When Sc on Si's site next to a vacancy of Si in 4H-SiC [P63mc] (on the hexagonal site of Si and the quasi-cubic site of Si, net spin 2 μB at charge -1 and 3 μB at charge -2, in a metastable form at charge -1) is calculated with DFT-HSE06 (remark: the same atoms are lower as another defect; may be a broken-symmetry spin state; the spin is unsure; the pair isn't bound at some charges; such barriers missed their lab check, and real ones can be far lower), the classical capture barrier from the configuration-coordinate curves (electron capture at charge -1) is 1.64 eV, the Marcus capture barrier (electron capture at charge -1) is 1.62 eV, the classical capture barrier from the configuration-coordinate curves (hole capture at charge -2) is 2.48 eV and the Marcus capture barrier (hole capture at charge -2) is 2.20 eV. When the W–Si complex (W_Hf–Si_Hf) in monoclinic hafnium dioxide [P2_1/c] (net spin 2 μB at charge -2 and 1 μB at charge -3, in a metastable form at charge -2) is calculated with DFT-HSE06 (remark: the pair isn't bound at some charges; such barriers missed their lab check, and real ones can be far lower), the classical capture barrier from the configuration-coordinate curves (electron capture at charge -2) is 0.08 eV and the Marcus capture barrier (electron capture at charge -2) is 0.08 eV. We ran DFT-r2SCAN on the P–P complex (P_Si–P_Si) in quartz (silicon(IV) oxide) [P3_221] (net spin 0 μB at charge +2 and 1 μB at charge +1) (remark: one charge is never the lowest (negative U); the pair isn't bound at some charges; one vibration describes it poorly; the carrier changes its orbital on the way; such barriers missed their lab check, and real ones can be far lower) and found that its classical capture barrier from the configuration-coordinate curves (hole capture at charge +1) is 0.00 eV. We ran DFT-HSE06 on Bi on Si's site next to Pt on Si's site in diamond cubic Si [Fd-3m] (net spin 1 μB at charge 0 and 0 μB at charge -1, in a metastable form at charge -1) (remark: the spin is unsure; from an extrapolated curve; such barriers missed their lab check, and real ones can be far lower) and found that its classical capture barrier from the configuration-coordinate curves (electron capture at charge 0) is 0.15 eV and its classical capture barrier from the configuration-coordinate curves (hole capture at charge -1) is 2.30 eV. When a Cr substitutional on Ti in anatase titanium(IV) oxide (net spin 1 μB at charge +3 and 2 μB at charge +2) is calculated with HISS (remark: the same atoms are lower as another defect; the spin is unsure; the host also self-traps holes; such barriers missed their lab check, and real ones can be far lower), the classical capture barrier from the configuration-coordinate curves (hole capture at charge +2) is 0.09 eV and the Marcus capture barrier (hole capture at charge +2) is 0.09 eV. We ran DFT-HSE06 on the As–As complex (As_N–As_N) in wurtzite gallium mononitride [P6_3mc] (net spin 1 μB at charge +1 and 0 μB at charge 0) (remark: from an extrapolated curve; such barriers missed their lab check, and real ones can be far lower) and found that its classical capture barrier from the configuration-coordinate curves (hole capture at charge 0) is 0.33 eV. When Mn on Al's site in wurtzite AlN [P63mc] (net spin 4 μB at charge 0 and 5 μB at charge -1) is calculated with DFT-HSE06 (remark: such barriers missed their lab check, and real ones can be far lower), the classical capture barrier from the configuration-coordinate curves (electron capture at charge 0) is 1.73 eV, the Marcus capture barrier (electron capture at charge 0) is 1.79 eV and the Marcus capture barrier (hole capture at charge -1) is 0.63 eV.